First-principles data

DFT (r2SCAN) run on RuIrO4 in Cmmm, +2% uniaxial strain along [010] (remark: doubtful) finished: energy difference ΔE with respect to the unstrained lattice = 5.339 meV per atom
MACE-MPA-0 (machine-learned potential) run on Cu6Pb in #166 finished: E_form = 0.2 eV per atom
DFT (LDA) run on Sn2Cd3Se2Te3 in #12 (remark: doubtful: it includes the strain energy of another functional's geometry) finished: E_form = -0.3 eV per atom
DFT (PBEsol) run on InB6N4Sb3 in #44 finished: average volume per atom = 12 A^3/atom
B1WC run on Na2CdGeS4 in #121 finished: calculated band-gap energy = 2.7 eV
DFT (PBEsol) run on CaPtGe2 in #166 finished: E_form = -0.7 eV per atom
hybrid DFT (HSE06) run on Fe5Ni6Al in #71, +1.5% [001] uniaxial strain finished: total magnetic moment per atom = 1.6 μB/atom
DFT (r2SCAN) run on MnCo7 in #225, -0.5% equibiaxial strain in (110) finished: total magnetic moment per atom = 1.9 μB/atom
DFT (r2SCAN) run on Sc2Y2GaAs5 in #166 finished: mass per unit volume = 5.388 g/cm³, mean nearest-neighbor separation = 2.771 Å, lattice parameter a = 3.956 Å, cell parameter along the c axis = 48.57 Å, average As-site bond length (6 nearest neighbors) = 2.801 Å
DFT (r2SCAN) run on Pd7Ni2Sn2Sb in #164, P = 4 GPa finished: relative volume variation = -2.226 %
DFT (PBEsol) run on RhRu6Pt in #187 finished: second-order elastic constant C33 = 659.7 GPa, second-order elastic constant C44 = 138.9 GPa, isotropic Poisson ratio (VRH) = 0.279, longitudinal wave velocity of the polycrystalline aggregate = 6.401 km/s, transverse acoustic velocity v_T in polycrystalline form = 3.543 km/s, θ_D from elastic constants = 493.2 K
MACE-MPA-0 (machine-learned potential) run on Ti4CrC2N3 in #107 (remark: not the ground state) finished: minimum optical phonon frequency ω_min at the Γ point (imaginary modes negative) = 135.7 cm⁻¹